[PBEsol] SnSTe [I212121], under uniaxial strain of -1% in the [100] direction: lowest optical phonon at the zone centre (negative if imaginary) = -26.09 cm⁻¹
[r2SCAN] LaGeN2F [Cmcm], under uniaxial strain of -2.4% in the [100] direction: lowest optical phonon at the zone centre (negative if imaginary) = 57.29 cm⁻¹
[PET-OMAD-S (machine-learned potential)] HgTlAlSeTe3 [P1]: lowest optical phonon at the zone centre (negative if imaginary) = 34.81 cm⁻¹
[optB88-vdW] CaYC4 [Cmmm], +3% uniaxial strain along [001]: lowest optical phonon at the zone centre (negative if imaginary) = 82.28 cm⁻¹
[PBEsol] SrLa [P4/nmm]: lowest optical phonon at the zone centre (negative if imaginary) = 50.99 cm⁻¹, resistivity from phonons at 300 K (in the basal plane) = 64.09 μΩ cm, resistivity from phonons at 300 K (along c) = 296.2 μΩ cm, electron-phonon coupling constant λ = 0.633, electrons' mean free path at 300 K = 2.487 nm
[r2SCAN] CaCoCu2O4 [P4/mmm] (remark: doubtful): lowest optical phonon at the zone centre (negative if imaginary) = 75.05 cm⁻¹
[PET-OMAD-S (machine-learned potential)] HfNiP [P-6m2], under biaxial strain of +2.4% in the (0001) plane: lowest optical phonon at the zone centre (negative if imaginary) = 127.7 cm⁻¹
[PBEsol] GaNbO4 (gallium orthoniobate) [C2/m], under biaxial strain of +4.5% in the (010) plane: lowest optical phonon at the zone centre (negative if imaginary) = 101.8 cm⁻¹
[optPBE-vdW] PSF3 (trifluorophosphine sulfide) [Pmn21]: lowest optical phonon at the zone centre (negative if imaginary) = 32.99 cm⁻¹
[rev-vdW-DF2] NbTa2Mo [Fm-3m]: lowest optical phonon at the zone centre (negative if imaginary) = 150.5 cm⁻¹
[HSE06] trigonal barium silicide, +1.5% biaxial strain in (10-10), no Poisson relaxation: lowest optical phonon at the zone centre (negative if imaginary) = 130.7 cm⁻¹
[HSE06] GaAl5SbAs5 [P3m1], under biaxial strain of -1.5% in the (0001) plane: lowest optical phonon at the zone centre (negative if imaginary) = 40.12 cm⁻¹
[PET-OMat-S+D3(BJ) (machine-learned potential)] Sr4Te3 [R-3m], pressure: 1 GPa: lowest optical phonon at the zone centre (negative if imaginary) = 42.01 cm⁻¹
[PBEsol] MgCd2Be2Te5 [I-4m2], strained +2.25% in shear between [001] and [110]: lowest optical phonon at the zone centre (negative if imaginary) = 29.36 cm⁻¹, mean electronic relative permittivity = 7.660, long-wavelength refractive index (mean over directions) = 2.768
[MACE-MPA-0 (machine-learned potential)] Ni2AuIn3 [Cmmm]: lowest optical phonon at the zone centre (negative if imaginary) = 50.73 cm⁻¹
[GFN1-xTB (tight binding)] B2NP [P3m1], +3% biaxial strain in the (10-10) plane: lowest optical phonon at the zone centre (negative if imaginary) = 273.1 cm⁻¹
[PBEsol] TiV2Si2C5 [P3m1], on the lattice of TiNb2Si2C5: lowest optical phonon at the zone centre (negative if imaginary) = 79.13 cm⁻¹
[PBEsol] ZrNi5 [Cmmm], under uniaxial strain of +0.8% in the [010] direction: lowest optical phonon at the zone centre (negative if imaginary) = 138.8 cm⁻¹
[r2SCAN] Hf2Pd3Ag [P4mm], +0.5% uniaxial strain along [001]: lowest optical phonon at the zone centre (negative if imaginary) = 77.02 cm⁻¹
[PET-MAD-S 1.6 (machine-learned potential)] Li2TlPO4 [I-42m], [100] axis strained by -1.5%, remaining dimensions unchanged: lowest optical phonon at the zone centre (negative if imaginary) = 49.24 cm⁻¹
[r2SCAN+D3(BJ)] ZnSbS3 [C2/m]: lowest optical phonon at the zone centre (negative if imaginary) = 50.20 cm⁻¹
[HSE06] yttrium hypocarbide electride, under biaxial strain of +1.6% in the (0001) plane: lowest optical phonon at the zone centre (negative if imaginary) = 124.3 cm⁻¹
[CHGNet 0.3.0 (machine-learned potential)] ordered ZnS0.75Se0.25 [P-4m2]: lowest optical phonon at the zone centre (negative if imaginary) = 41.77 cm⁻¹
[HSE06] Pt2CoAl3 [P4/mmm]: lowest optical phonon at the zone centre (negative if imaginary) = 51.30 cm⁻¹
[HSE06+D3(BJ)] SnS2 (stannic sulfide) [R-3m], under uniaxial strain of +3% in the [1-100] direction: lowest optical phonon at the zone centre (negative if imaginary) = 27.69 cm⁻¹
[PBEsol] TiPdAl [P63/mmc], under biaxial strain of -1% in the (0001) plane: lowest optical phonon at the zone centre (negative if imaginary) = -41.35 cm⁻¹
[r2SCAN] In4Ga2P3Bi3 [Pmm2]: lowest optical phonon at the zone centre (negative if imaginary) = 17.87 cm⁻¹
[r2SCAN+D3(BJ)] Au2N2C2SO [Pm]: lowest optical phonon at the zone centre (negative if imaginary) = 32.57 cm⁻¹
[LDA] Ti2CN4 [P-3m1]: lowest optical phonon at the zone centre (negative if imaginary) = 164.9 cm⁻¹
[r2SCAN] Rb2SeBr4 [I4/mmm], +2% biaxial strain in (110), no Poisson relaxation: lowest optical phonon at the zone centre (negative if imaginary) = 28.59 cm⁻¹, mean electronic relative permittivity = 3.080, long-wavelength refractive index (mean over directions) = 1.755
[HSE06] YAgAu2 [P4/mmm]: lowest optical phonon at the zone centre (negative if imaginary) = 29.66 cm⁻¹
[PBEsol] SrSnO3 (strontium tin oxide) [Cmcm]: lowest optical phonon at the zone centre (negative if imaginary) = 88.56 cm⁻¹, mean electronic relative permittivity = 4.372, long-wavelength refractive index (mean over directions) = 2.091